First-principles data

| crystal | space group | system | functional | remark | result |
|---|---|---|---|---|---|
| cubic TaGe | P2<sub>1</sub>3 | - | r2SCAN | - | vibrational free energy (50 K) 30 meV/atom; vibrational free energy (100 K) 26 meV/atom; vibrational free energy (200 K) 8 meV/atom; vibrational free energy (298 K) -22 meV/atom; vibrational free energy (600 K) -156 meV/atom; vibrational free energy (1000 K) -393 meV/atom |
| orthorhombic MgZnSe<sub>2</sub> | Pmc2<sub>1</sub> | - | r2SCAN | - | powder d 4.65 pm/V; largest d with pump and harmonic polarised alike 8.87 pm/V; Miller ratio 0.065 pm/V |
| orthorhombic Sr<sub>2</sub>ZnO<sub>3</sub> | Pnma | positive charge carriers (holes) | HSE06 + SOC | - | Seebeck coefficient at 300 K (doping 1e+18 per cm³) 660 μV/K; Seebeck coefficient at 300 K (doping 1e+19 per cm³) 462 μV/K; Seebeck coefficient at 300 K (doping 1e+20 per cm³) 270 μV/K; Seebeck coefficient at 300 K (doping 1e+21 per cm³) 101 μV/K |
| orthorhombic Sr(OH)<sub>2</sub>·H<sub>2</sub>O | Pmc2<sub>1</sub> | - | r2SCAN+rVV10 and r2SCAN | - | electron Frohlich coupling 2.77; electron polaron binding 167 meV; electron polaron mass 0.88 m_e; hole Frohlich coupling 7.99; mean longitudinal polar phonon 58 meV |
| orthorhombic BaLaAgSe<sub>2</sub>S | Cmcm | - | r2SCAN+rVV10 | - | rms displacement at 298 K (S, a) 0.092 Å; rms displacement at 298 K (S, b) 0.103 Å; rms displacement at 298 K (S, c) 0.089 Å |
| orthorhombic BaSrZr<sub>2</sub>O<sub>6</sub> | Cmmm | - | r2SCAN | has imaginary modes | electronic permittivity 4.36; refractive index 2.09; birefringence 0.010; reflectance below the gap 0.124; electronic polarisability 18.3 Å³ per formula unit; highest polar longitudinal frequency 717 cm-1 |
| monoclinic InTeBr | P2<sub>1</sub>/c | - | r2SCAN+rVV10 | - | isochoric specific heat at 298 K 0.226 J/(g K) |
| rhombohedral Ba<sub>2</sub>Nb<sub>15</sub>O<sub>32</sub> | R-3 | - | r2SCAN | - | mean on site force constant (Ba) 49 N/m; mean on site force constant (Nb) 385 N/m; mean on site force constant (O) 191 N/m |